Simulation summary

When the reaction SiH3CH3* → SiH2CH3* + H* on Si-terminated tetragonal MoSi2(112) precovered with 2.4 (CH3)3CN per nm² (1.65 nm² cell) is calculated with harmonic transition-state theory on RPBE//rev-vdW-DF2, the log10(k_rev/s⁻¹) at 300 °C, per site at unit coverages is -3.3 and the log₁₀ of the reaction probability per gas-surface collision at 300 °C, without blocking by the layer is -21.5.

When an antimony substitutional on germanium in ordered GeSe0.25S0.75 (P-1, No. 2) (chemically ordered alloy, 2i site, 3 S neighbors, mean bond length 2.44 Å) is calculated with DFT-HSE06 (remark: this method missed its lab check), the highest stable charge q is 1 e and the lowest stable charge state is -1 e.

When a cluster of 4 aluminum atoms on the otherwise adsorbate-free (110) face of rutile TiO2 (lowest-energy 3D or upright configuration) is calculated with r2SCAN+rVV10 (remark: the lowest form lies wholly beneath the top layer; depends on the slab's thickness), the minimum Al–Al distance within the cluster is 2.53 angstrom, the closest contact with a surface O atom is 1.80 angstrom, the cluster charge by Bader (QTAIM) partitioning is 4.77 e, the sum of the Hirshfeld spin moments of the cluster atoms is 0.5 Bohr magnetons and the E_adh (vs. isolated cluster at its as-adsorbed geometry, positive if bound) is 9.80 eV.

We ran HSE06 on r2SCAN geometries on an O atom (bonded to 1 In and 3 Zn; 2.98 Å from the defect) at an O vacancy with one H 3.9 Å away (charge -1; as H on metal; the missing O was bonded to 1 In and 3 Zn; the metals nearest to the vacant site are In at 1.7 Å, Zn at 1.8 Å, In at 2.4 Å, In at 2.5 Å and Zn at 3.2 Å) in amorphous InZnO_x (In/Zn = 1/2) (remark: such values missed their lab check; a learned potential made the glass; it may ionize in a larger cell; metals trap two of the electrons, and in HSE06 such forms are almost never as stable as charge +1; includes a lasting rearrangement of the glass) and found that its NQCC C_Q for ¹⁷O is -1.51 MHz.

We ran PBEsol on r2SCAN geometries on La in solid solution in Ta4N5 (tantalum nitride) (I4/m, No. 87) (chemical potentials bounded by the elemental phases or spontaneous vacancy formation, competing compounds not considered) (remark: not checked against measurements; this route is in doubt) and found that its Ta-rich equilibrium activation enthalpy of interstitial diffusion, with its most stable site as the zero of energy is 5.37 eV and its N-rich equilibrium activation enthalpy of interstitial diffusion, with its most stable site as the zero of energy is 7.94 eV.

We ran r2SCAN molecular dynamics on one impact of a neutral 25 eV Ar atom on initially bare monoclinic HfO2(-111), after adding 5.3 HF per nm² (incidence along the surface normal, impact parameter 1.68 Å with respect to H at 0.8 Å depth and 1.51 Å with respect to O at 1.7 Å depth, surface temperature 0 K, depth counted downward from the top host atom) (remark: one trajectory, not a mean) and found that its depth of the impinging particle after 40.2 fs of simulation time is 0.77 angstrom, its depth of the impinging particle after 49.2 fs of simulation time is 0.21 angstrom, its depth of the impinging particle after 58.2 fs of simulation time is -0.36 angstrom, its depth of the impinging particle after 67.2 fs of simulation time is -0.95 angstrom, its depth of the impinging particle after 85.2 fs of simulation time is -2.13 angstrom and its depth of the impinging particle after 94.2 fs of simulation time is -2.72 angstrom.

When H_i at the I2 fault lying in the (0001) plane in rhenium (P6_3/mmc, No. 194) is calculated with DFT-r2SCAN, the Bader charge on H at the most stable fault site is -0.35 e, the distance between hydrogen and its closest atom at the energetically most favorable site in the fault is 1.942 angstrom, the Bader charge on H in the bulk-like region far from the fault is -0.34 e, the dNN(H) far from the fault is 1.985 angstrom and the ΔV_rel at a site remote from the fault plane is 1.8 Å^3.

When Cu-doped ZnTe (F-43m, 6.25% of Zn sites substituted, 1.1×10²¹ cm⁻³) (periodically repeated neutral impurity, at the pure host's r2SCAN+rVV10 lattice constants, SOC not included) is calculated with TASK on r2SCAN geometries (remark: not checked against measurements), the ΔE on doping of the lowest split VBM level is -0.604 eV, the spectral weight of the lowest sublevel of the split valence band edge is 12 %, the ΔE on doping of the 2nd-lowest split VBM level is 0.253 eV and the spectral weight of the second-lowest sublevel of the split valence band edge is 85 %.

When the elementary step Al(CH3CH(CH2)CH3)2(EtCp)(ads) → Al(CH3CH(CH2)CH3)2(ads) + EtCp(ads) on NiAl(100) (Al termination) is calculated with rev-vdW-DF2 (remark: this method puts whole depositions too far uphill; a bond is so stretched that an adsorbate may be little more than its pieces; an adsorbate's ring lies on the surface, and has nearly left its metal), the surface reaction energy ΔE, each adsorbate in its own cell is -0.90 eV.

We ran RPBE//r2SCAN+rVV10 on a reconstructed, initially clean β-Ga2O3(010) slab with 2 F substituted for each of 7.3 O atoms per nm² (1.37 nm² slab cell) (remark: a rebuilt layer, which a real surface needn't reach) and found that its E_vac(modified) − E_vac(unmodified), each relative to the potential deep in the slab is 0.72 eV.

When Mn_In at the P core of the 90° Shockley partial dislocation in indium monophosphide (F-43m, No. 216) (Burgers vector 1/6⟨112⟩, line along ⟨110⟩, glide plane (111), core structure: glide set, with the double-period reconstruction, one defect per 16.7 Å of line) is calculated with DFT-r2SCAN, the distance between manganese and its closest atom in the bulk, charge -1 is 2.46 angstrom, the net charge on the manganese atom from Löwdin population analysis, for the bulk defect with total charge -1 is 1.09 e and the Hirshfeld moment on the Mn atom in the bulk crystal (q = -1) is 4.35 Bohr magnetons.

When an ordered monolayer of the thiol C7H8S (R-SH → RS* + H*, R = benzyl, H* on a surface anion) on pristine (0001) face of the α polymorph of Al2O3 (5.11 molecules/nm², 2 per cell) is calculated with r2SCAN+rVV10 on rev-vdW-DF2 geometries (remark: not checked against measurements), the monolayer formation energy per molecule from the uncoated substrate and the vapor (negative values favorable) is -1.90 eV.

We ran DFT-HSE06 on a chromium substitutional on titanium in tetragonal strontium titanium trioxide (charge +1, spin 1/2, about C1 symmetry, nucleus: O with 1 Cr at 1.76 Å, 1 Ti at 2.26 Å and 3 Sr at 2.60 to 2.80 Å, 1.76 Å from the atom with the most spin) (remark: some of the distortion may be the host's own) and found that its ¹⁷O A-tensor eigenvalue of smallest magnitude is -2.10 MHz, its ¹⁷O A-tensor eigenvalue of intermediate magnitude is 10.2 MHz, its largest-magnitude principal value of the ¹⁷O hyperfine tensor is 11.3 MHz and its core spin-polarisation contribution to A_iso(¹⁷O) is -11.2 MHz.

When (100) cleavage of intermetallic Pt3Ti (Pm-3m, No. 221) (L1₂ structure, cleaved between planes 1.96 Å apart, mixed Pt–Ti termination on one face and pure Pt on the other) is calculated with DFT-r2SCAN, the number of broken bonds per unit area is 52.0 per nm² and the longitudinal elastic constant normal to the plane is 376 GPa.

We ran binary-encounter-Bethe (BEB) theory on G0W0 levels//ωB97X-D3(BJ) on gaseous SiF2Cl2 (name: dichlorodifluorosilane) (remark: not checked against measurements) and found that its total electron-impact ionization cross section Q_ion(200 eV) is 8.61 Å², its total electron-impact ionization cross section Q_ion(500 eV) is 5.25 Å² and its total electron-impact ionization cross section Q_ion(1000 eV) is 3.23 Å².

We ran LAK ΔSCF on r2SCAN geometries on an In atom (with a share of the trapped electrons; neighbours O at 2.09, 2.21, 2.30 and 2.38 Å; nearest metal In at 3.06 Å; 1.84 Å from the defect) at an O vacancy with one H 2.8 Å away (charge -1; as H on metal; the missing O was bonded to 4 In; the metals nearest to the vacant site are In at 1.8 Å, In at 2.1 Å, In at 2.1 Å, In at 2.6 Å and In at 3.7 Å) in In2O3 in the amorphous state (remark: not checked against measurements; a learned potential made the glass; it may ionize in a larger cell; metals trap two of the electrons, and in HSE06 such forms are almost never as stable as charge +1; without the cell's charged background, about 0.2 eV higher per unit of positive charge) and found that its In 3d BE shift vs. mean In BE of the defect-free film is -0.36 eV.

When the AbbA BaC-stacked SnSSe/GaSe heterobilayer with SnSSe on top, ordered Se-Sn-S from the bottom (stacking sequence read from the bottom up, capital letters denote anions, lattice-matched by strain) is calculated with optB86b-vdW (remark: not checked against measurements), the computed bandgap energy is 0.6 eV.

When AlAs (F-43m) at a substitutional Te doping level of 3.4×10²⁰ cm⁻³ (As-site dopant fraction x = 1.56%) (periodic dopants in the neutral charge state, lattice vectors of the r2SCAN-relaxed undoped host, spin-orbit effects omitted) is calculated with HSE06 on r2SCAN geometries (remark: not checked against measurements), the impurity scattering potential for electrons (rms matrix element times cell volume) at q = 1.11 Å⁻¹ and 0.00 eV from the conduction band edge is 95 eV Å³.

We ran DFT-PBEsol on the band of the bend of OH bonded to Ga and In (the highest in wavenumber of 4 such; one mode per cell) at the reacting site before the step O-SiH2(NEt2)* + H2O → O-SiH2(OH)* + HNEt2 (earlier: SiH2(NEt2)2 binds at O-H and loses NEt2 as HNEt2) on a-InGaZnO4 surface at a coverage of 6.9 OH/nm² (1.2 nm² per periodic cell) (remark: such values missed their lab check in r2SCAN+rVV10; one small patch, and a learned potential made the glass) and found that its harmonic frequency ω is 1156 1/cm.

We ran DFT-HSE06 on V_Si near the SiO2/4H-SiC(1-100) interface (3.7 Å inside the 4H-SiC as measured from interface 1, site with 4 bonds to C) (remark: one site in one model; the defect moves or rebonds away from this site) and found that its M_tot (spin) for charge state +1 is 1 Bohr magnetons, its nearest C–C spacing across the vacancy for q = +1 is 1.56 angstrom and its Hirshfeld spin population of the most spin-polarized atom, C, charge state +1 is 0.47 Bohr magnetons.

We ran r2SCAN-D4/SMD//B3LYP-D4 on OH⁻-mediated W–O bond scission in the WO3 model cluster WO2(OH)-OWO2OH in water (hydrolysis, 1 extra explicit water, 1 M etchant) (remark: this method missed its lab check; the change with temperature is unreliable; the metal has fewer neighbors than in many solids, so may react far more easily than its film; the metal may hold too few waters; with so few waters the barrier may be far off; ωB97M-V's barriers on metals are below measured ones; forms with a further bridge, which can be much lower, were left out) and found that its log₁₀(k_TST/s⁻¹) per bond (80 °C, [etchant] = 1 M) is 9.1.

We ran DFT-r2SCAN on an O atom (bonded to 1 In and 2 Ga; 3.38 Å from the defect) at an O vacancy holding one H (charge -1; as H on metal; the missing O was bonded to 2 In and 2 Ga; nearest metals In at 1.6 Å, In at 2.1 Å, Ga at 2.2 Å, Ga at 2.3 Å and Zn at 3.4 Å) in amorphous In-Ga-Zn oxide (In:Ga:Zn = 2:3:1) (remark: not checked against measurements; a learned potential made the glass; metals trap two of the electrons, and in HSE06 such forms are almost never as stable as charge +1; without the cell's charged background, about 0.2 eV higher per unit of positive charge; with the core hole its sign may differ) and found that its initial-state O 1s core-level binding energy shift relative to the O average in the defect-free film is 0.04 eV and its O 1s binding energy shift without final-state effects, relative to the same atom in the absence of the defect is 0.06 eV.

We ran r2SCAN with HSE06 band edges on interstitial Mn in hexagonal La2O3 (P-3m1) (remark: a lower state may be missing; less sure for a partly filled d or f shell; r2SCAN misplaces the host's 4f levels; the host's gap may be too narrow) and found that its transition level ε(−2/−1) measured from the VBM is 4.71 eV, its transition level ε(−2/−1) measured down from the CBM is 0.57 eV, its transition level ε(−4/−2) measured from the VBM is 4.89 eV and its transition level ε(−4/−2) measured down from the CBM is 0.39 eV.

When a free-standing Hf0.5Zr0.5O2 slab (parent phase: tetragonal P42/nmc, orientation: (101), cation layers: 5) (Miller indices referred to a 3.6 × 3.6 × 5.2 Å cell, alternating Hf and Zr planes, 3 H2O adsorbed per 45 Å² cell on each surface) is calculated with one-shot HSE06 on r2SCAN+rVV10 orbitals and geometries (remark: not checked against measurements; it may have no barrier to the lower form; sensitive to the arrangement of H; only metastable; the k-mesh can miss a band edge), the electron affinity χ of the lower-E_vac face, referenced to the bulk conduction band minimum is 1.11 eV.

We ran DFT-HSE06 on a technetium substitutional on gallium in gallium mononitride (charge +2, spin 1, about C3v symmetry, nucleus: Ga with 4 N at 1.94 to 1.95 Å, 5.24 Å from the atom with the most spin) (remark: the isotropic part lacks core polarization) and found that its smallest-magnitude principal value of the ⁶⁹Ga hyperfine tensor is -0.80 MHz, its intermediate-magnitude principal value of the ⁶⁹Ga hyperfine tensor is -1.23 MHz and its ⁶⁹Ga principal hyperfine coupling constant (largest in magnitude) is -1.23 MHz.

When an O atom (bonded to 1 In, 1 Ga and 1 Zn; 2.80 Å from the defect) at interstitial H (charge -1; as a hydroxyl; nearest metals Zn at 2.4 Å, Zn at 2.4 Å, Ga at 2.8 Å, In at 2.9 Å and Ga at 3.0 Å) in amorphous In-Ga-Zn oxide (In:Ga:Zn = 2:1:1) is calculated with HSE06 on r2SCAN geometries (remark: such values missed their lab check; a learned potential made the glass; it may ionize in a larger cell; metals trap two of the electrons, and in HSE06 such forms are almost never as stable as charge +1), the NQCC C_Q for ¹⁷O is 5.41 MHz.

We ran DFT-r2SCAN on an arsenic interstitial in gallium monophosphide (minimum-energy geometry along the jump path) (remark: a rival form or path lies close; not checked against measurements) and found that its ΔV_rel (q = +1, EF = EV) is 28.4 Å^3 and its ΔV_rel (q = +1, EF = EC) is 25.4 Å^3.

We ran r2SCAN with HSE06 band edges on interstitial Au in Al7BN8 (Cm) (an ordered alloy, in the growth that favours it most, with chemical potentials relative to the elements of 0 eV for Au) (remark: a lower state may be missing; not checked against measurements) and found that its formation energy in the +2 charge state with the Fermi level at the valence band maximum is 1.90 eV, its formation energy in the +1 charge state with the Fermi level at the valence band maximum is 2.14 eV, its formation energy in the 0 charge state with the Fermi level at the valence band maximum is 6.09 eV, its formation energy in the -1 charge state with the Fermi level at the valence band maximum is 9.68 eV, its formation energy in the -2 charge state with the Fermi level at the valence band maximum is 14.27 eV and its formation energy in the -3 charge state with the Fermi level at the valence band maximum is 18.95 eV.

When a tin substitutional on tellurium in rhombohedral dibismuth tritelluride (at the 6c lattice site, which has 3 bismuth and 2 tellurium atoms as neighbours (mean distance 3.36 Å)) is calculated with r2SCAN+rVV10 (remark: this charge state isn't settled), the minimum Sn–Te interatomic distance in charge state +4 is 2.84 angstrom, the Sn displacement from the ideal lattice site, charge state +4 is 1.88 angstrom, the minimum Sn–Te interatomic distance in charge state +2 is 2.94 angstrom and the Sn displacement from the ideal lattice site, charge state +2 is 1.03 angstrom.

We ran DFT-HSE06 on H interstitial in the interfacial region of Al2O3 on As-terminated (001) GaAs (2.4 Å into the GaAs from interface 2, the lower As-terminated (001) face of GaAs against Al2O3, bonded to 1 As at charge +1, bonded to 1 Ga at charge -1, Fermi level at the VBM of GaAs, against H2 molecules) (remark: one site in one model; not checked against measurements) and found that its formation energy, charge state 0 is 1.90 eV.

When the aluminum-aluminum pair (Al_Sn–Al_Sn) in rutile tin(IV) oxide (P4_2/mnm, No. 136) (spin-1/2 center with charge -1, near-Cs symmetry) is calculated with PBEsol on HSE06 geometries, the spin population summed over all Al atoms is -0.01 electrons, the spin population summed over all O atoms is 1.03 electrons and the spin population summed over all Sn atoms is -0.02 electrons.

When the reaction Al(C2H5)Br* → AlBr* + C2H5* on Al-terminated D023-ZrAl3(110) is calculated with harmonic transition-state theory on rev-vdW-DF2 (remark: this method missed its lab check on barriers), the log10 of the forward rate constant in s⁻¹ at 200 °C is 7.9, the log10 of the forward rate constant in s⁻¹ at 300 °C is 8.7, the log10 of the forward rate constant in s⁻¹ at 400 °C is 9.2 and the log10(k_rev/s⁻¹) at 300 °C, per site at unit coverages is 12.0.